With HSE, we obtain for BiLiRh2 [Fm-3m, No. 225] a theoretical band gap of 0.00 eV.
With r2SCAN+D4, we obtain for ScAlTe2Cl2 [P3m1] a volume of 30.2 Å³ per atom.
With HSE, we obtain for BaBeGe2Te6 [P1, No. 1] a theoretical least direct gap of 1.62 eV.
With r²SCAN, we obtain for CuFeS2 [P21/c] a magnetic moment of 0.00 μB per atom.
With rev-vdW-DF2, we obtain for BiSbTe4Tl2 [R-3m, No. 166] a volume of 34.6 Å³ per atom.
With r2SCAN+U, we obtain for TiOF2 [P6mm] (element: K) a mean binding energy of K in the voids of 2.40 eV per atom, a mean voltage on filling with K of 2.40 V, a swelling on filling with K of 2.1 %, an energy above rivals once filled with K of 135 meV per atom and a size of the change of volume for each K atom added of 3.9 Å³.
With r²SCAN, we obtain for P2PtRb2 [Cmcm, No. 63] a magnetic moment of 0.00 μB per atom.
Calculations on Br7Rb5 [P2/m, No. 10] with r²SCAN yield a theoretical least direct gap of 2.76 eV.
With r²SCAN, we obtain for KMo2Se4 [Pmm2, No. 25] a density of 5.32 g/cm³, an energy above competing phases of 67 meV/atom and a cohesive energy of 3.97 eV/atom.
With r²SCAN, we obtain for Al3CuHf2 [P6_3/mmc, No. 194] a density of 8.46 g/cm³, an energy above competing phases of 5 meV/atom, a cohesive energy of 5.06 eV/atom and a states at Fermi level of 0.53 per eV per atom.
With r²SCAN, we obtain for GeO2 [R32] a density of 2.61 g/cm³, an energy above competing phases of 121 meV/atom and a cohesive energy of 4.88 eV/atom. Experiment gives GeO2 (phase not stated) a cohesive energy of 340.9 kcal/mol (atomization energy per formula unit). Experiment gives GeO2 (rutile, P42/mnm) a density of 6.286 g/cm³ (293 K, X-ray).
With DFT-LDA, we obtain for MgSnF6 [Fm-3m] a formation energy of -3.09 eV per atom.